First-principles data

- CuGa<sub>3</sub>O<sub>6</sub> in No. 8: r²SCAN+U calculated direct gap E<sub>g</sub>^dir 1.30 eV
- LiMg2Al2PTe4 in C2: r2SCAN meta-GGA calculated direct gap E<sub>g</sub>^dir 2.53 eV